DFT results

Formula	System	Functional	Remark	Result
dissociative ionization of gaseous ScF3 into ScF2 + F⁺ + 2 e⁻ by electron impact	-	ωB97M-V//ωB97X-D3(BJ)	not checked against measurements	reaction threshold energy from thermochemistry at 0 K 24.21 eV
hydroxylated (-111) face of monoclinic-phase HfO2 bearing 2.3 terminal and 2.3 bridging OH groups per square nanometer	O atom (bonded to H and C; donating an H bond to O) of intact adsorbed acetic acid, adsorption density 0.76 nm⁻²	HSE06 ΔSCF on r2SCAN+rVV10 geometries	not checked against measurements; at best metastable, as a reacted form is lower	O 1s core-electron binding energy shift (ΔCEBE) relative to the O with bonded neighbours H and C in AcOH vapour -1.89 eV